Simulation summary

| compound | symmetry | system | theory | remark | result |
|---|---|---|---|---|---|
| wurtzite GaN | P63mc, No. 186 | Mn-Mg pair (Mn_Ga–Mg_Ga), charge 0, spin 3/2, about Cs symmetry, nucleus: Mn with 4 N at 1.81 to 1.94 Å, part of the defect and with the most spin | DD-PBE0 on HSE06 geometries | - | net spin on the atom (in its Voronoi cell) 2.969 electrons |
| bixbyite Y2O3 | - | Si-Ge pair (Si_Y–Ge_Y), charge 0, C1 symmetry, local vibrational mode: the 2nd highest of 4, mainly a stretch of O-Si | r²SCAN | its lab check passed, but had no case like this | isotope shift of the harmonic wavenumber (³⁰Si in place of ²⁸Si at the defect's Si) -7.8 cm-1; isotope shift of the harmonic wavenumber (¹⁸O in place of ¹⁶O at an O 1.68 Å from the defect's Si) -28.9 cm-1 |